DFT results

With PET-MAD-S 1.6 (machine-learned potential), we obtain for Y2Pt (Pnma) (-1% biaxial strain in the (100) plane) a volume of 25 Å³ per atom. With DFT (PBEsol), we obtain for rhombohedral In3Bi3Se7S (#160) (biaxially strained by +2.25% in the (11-20) plane) a volume of 30 Å³ per atom.